DFT results

DD-r²SCAN gives Ta on Zr's site in monoclinic ZrO2 in P21/c (in its lowest form at each charge) (remark: not checked against measurements) a (+/0) CTL above the VBM of 4.99 eV, a pressure coefficient of ε(+1/0) − EV of 21 meV/GPa and a pressure coefficient of the depth of the (+1/0) charge transition level below the conduction band edge of -19 meV/GPa.
HSE gives the in-layer Sn interstitial defect in free-standing ML 1T-SnSe2 (remark: depends on the cell's size; the same atoms are lower as another defect; such values missed their lab check) a (+/0) CTL above the VBM of 1.05 eV, a (+/0) CTL below the CBM of 0.47 eV and a charge-state transition energy E(+1/0) on the absolute vacuum scale of -5.53 eV.
HSE06 + a hydrogenic model with r²SCAN's band mass predicts that a bismuth-for-germanium substitution (Bi_Ge) in alpha-germanium(II) telluride in R3m (remark: spin-orbit coupling matters here, and is left out; this method missed its lab check) has a (+/0) CTL above the VBM of 0.73 eV and a (+/0) CTL below the CBM of 0.00 eV.
r²SCAN with HSE06 band edges predicts that fluorine in an interstitial position (F_i) in 4H-carborundum (remark: a lower state may be missing; the host's gap may be too narrow) has a (+/-) CTL above the VBM of 0.99 eV and a (+/-) CTL below the CBM of 2.15 eV.